Computed values

reaction Ni(tmeda)Cl2(g) + 2 [Al(CH3)2Cl]2(g) → NiAl(s) + 3 Al(CH3)Cl2(g) + tmeda(g) + 5 CH3(g), tmeda: tetramethylethylenediamine | optB88-vdW//rev-vdW-DF2 (remark: this method missed its lab check, putting depositions too far uphill) | electronic reaction energy: 9.18 eV | reaction free energy with each gas at 1 bar (200 °C): 3.98 eV | reaction free energy with each gas at 1 bar (300 °C): 3.04 eV | reaction free energy with each gas at 1 bar (400 °C): 2.11 eV
transition state of the gas-phase protolysis W((CH3)3CN)2(N(CH3)2)2 + HCOOH → W((CH3)3CN)2(N(CH3)2)(HCOO) + HN(CH3)2, singlet path | ωB97X-D3(BJ) | H-N distance (forming bond): 1.48 Å | H-N Mayer bond order (forming bond): 0.27
Sc–N bond cleavage in ScF2(H2O)-NHSc(OH)2(H2O) (a cluster model of ScN) by HCl in aqueous solution, 3 further explicit waters, etchant at 1 mol/L, its parts already together, a path on which the metal first binds the new group | ωB97M-V/SMD//B3LYP-D4 (remark: this method missed its lab check; includes the metal's uptake of water; the metal may hold too few waters; forms with a further bridge, which can be much lower, were left out) | electronic energy of the reactant complex relative to the separated reactants: -207.0 kJ/mol | electronic energy of the first transition state relative to the separated reactants (Sc-Cl forms): -183.8 kJ/mol | electronic energy of the intermediate relative to the separated reactants (with the bond whole and a new group other than water on the metal): -206.4 kJ/mol | electronic energy of the second transition state relative to the separated reactants (Sc-N breaks and H transfer): -148.7 kJ/mol | electronic energy of the product complex relative to the separated reactants: -255.8 kJ/mol
YAl3N4 [Cm], Rh dopant on an Al site (Rh_Al), an ordered alloy, on the 2a site with 4 N neighbours at a mean 1.95 Å | HSE06 hybrid DFT | highest stable charge: 2 e | lowest stable charge: -2 e
amorphous SiO2 with a surface concentration of 1.4 free –OH sites/nm², etch step (*O)3SiF + HF(g) + NH3(g) → (*O)2SiF2 + *OH + NH3(g) (HF breaking the Si-O back bond, with NH3 as the proton's relay), at the Si that starts bonded to F at 1.58, O at 1.62, O at 1.64 and O at 1.66 Å, whose 1.66 Å bond breaks, 1.45 nm² cell | r2SCAN+rVV10 (remark: one patch of a glass that a learned potential made; one site of one small amorphous model; the saddle covers only a later part of the step; the surface is metastable, as it has a lower form) | change in the cell's outward dipole (at the transition state, from the surface before the step): 0.46 e Å
amorphous In-Ga-Zn oxide (In:Ga:Zn = 1:1:4), O atom (bonded to 1 In and 3 Zn; 3.43 Å from the defect) at interstitial H (charge -1; as a hydroxyl; nearest metals Zn at 2.5 Å, In at 2.6 Å, Zn at 2.9 Å, In at 2.9 Å and Zn at 3.4 Å) | LAK on r2SCAN geometries (remark: such values missed their lab check; a learned potential made the glass; metals trap two of the electrons, and in HSE06 such forms are almost never as stable as charge +1; includes a lasting rearrangement of the glass) | quadrupole coupling C_Q of ¹⁷O: -2.34 MHz
gaseous P(CF3)2, name: bis(trifluoromethyl)phosphorus | G0W0@ωB97X-D3(BJ)//ωB97X-D3(BJ) (remark: not checked against measurements) | binding energy of occupied level 1 (counted from the highest, with levels of like energy grouped): 10.9 eV | binding energy of occupied level 2 (counted from the highest, with levels of like energy grouped): 12.0 eV | binding energy of occupied level 3 (counted from the highest, with levels of like energy grouped): 12.4 eV | binding energy of occupied level 4 (counted from the highest, with levels of like energy grouped): 13.4 eV | binding energy of occupied level 5 (counted from the highest, with levels of like energy grouped): 15.7 eV | binding energy of occupied level 6 (counted from the highest, with levels of like energy grouped): 16.1 eV
reaction Ti(CH3CH(CH3)O)4(g) + NH3(g) → TiN(s) + 3 CH3C(CH3)O(g) + CH3CH2CH3(g) + 3/2 H2(g) + H2O(g) | RPBE//rev-vdW-DF2 (remark: this method missed its lab check, putting depositions too far uphill) | electronic reaction energy: 2.15 eV | reaction free energy with each gas at 1 bar (200 °C): -1.75 eV | reaction free energy with each gas at 1 bar (300 °C): -2.43 eV | reaction free energy with each gas at 1 bar (400 °C): -3.11 eV